DFT results

Mn2SnS4 (space group I-42m) | GGA-PBEsol | volume per atom: 22 Å^3/atom
PbHgF6 (space group P312) | HSE06 under pressure (with r2SCAN's cells and pressures) | derivative of the minimum direct HSE06 bandgap with respect to ln V: -0.27 eV
Li2Fe5S8 (space group P2) | r²SCAN | net magnetic moment μ: 0.0 μ_B/atom
iron(II) molybdate (space group P2/c) | HSE | E_g^HSE06: 1.49 eV
Sr3BN3 (space group P4/mmm) | HSE | theoretical electronic band gap: 1.3 eV
RbLu2OF5 (space group I-4m2) | HSE | theoretical minimum vertical gap between the valence and conduction bands: 6.67 eV
BaBiO2I (space group Cmcm) | r2SCANh | formation energy: -2.0 eV per atom
Sr4NiTaO8 (space group P4/nmm) | r2SCAN+U (remark: the magnetic order is undecided) | largest site-resolved magnetic moment: 1.06 μB | magnetic polarization J: 0.00 T | min(E_non-FM) − E_FM: 0.0 meV per magnetic atom
lutetium monosilicide (space group Pnma) | r²SCAN | net magnetic moment μ: 0.0 μ_B/atom
Re3Ga2B2 (space group Cmmm), without spin polarization | GGA-PBE | formation energy: 0.1 eV per atom
Na5P3S10 (space group C2) | HSE | theoretical electronic band gap: 3.2 eV
PdTeBr (space group P21/m) | r2SCAN+rVV10 | theoretical electronic band gap: 0.0 eV
sodium metaborate (space group R-3c) | r²SCAN | theoretical density: 2.54 g/cm³ | E_compound − E_competing phases: -27 meV atom⁻¹ | energy of cohesion: 5.67 eV per atom [experimental value: density = 2.46 g/cm³ (hexagonal, 293 K)]
Ni2FeSbO6 (space group R3) | r2SCAN+U | theoretical electronic band gap: 2.3 eV
Sc4TaN5 (space group R-3m) | r²SCAN | volume per atom: 11 Å^3/atom
K2AgNiF6 (space group P4/mbm) | r2SCAN+U | theoretical density: 4.16 g/cm³
Ar2LuInF6 (space group Fm-3m) | r²SCAN | formation energy: -2.8 eV per atom
LiAgMn2O5 (space group C2/m) | GGA-PBEsol | largest site-resolved magnetic moment: 2.32 μB | magnetic polarization J: 0.00 T | min(E_non-FM) − E_FM: -19 meV per magnetic atom
silica (space group I4/m) | r²SCAN | formation energy: -3.0 eV per atom [experimental value: SiO2 (alpha quartz, P3121): formation enthalpy = -910.94 kJ/mol]
PaPtP (space group P-6m2) | r²SCAN | theoretical density: 13.34 g/cm³ | E_compound − E_competing phases: -29 meV atom⁻¹ | energy of cohesion: 6.37 eV per atom | D(E_F): 0.24 per eV per atom
InPbBi2 (space group P-6m2) | r²SCAN | theoretical electronic band gap: 0.0 eV
LuAgOSe (space group P4/nmm) | r2SCAN+rVV10, under hydrostatic pressure | bulk modulus from hydrostatic compression: 91 GPa
Rb2CaH4 (space group I4/mmm), compare: mixture | PBE against the same mixture | formation energy from competing phases (GGA-PBE): 9 meV atom⁻¹
UHS (space group P6_3/mmc) | GGA-PBE | volume per atom: 15 Å^3/atom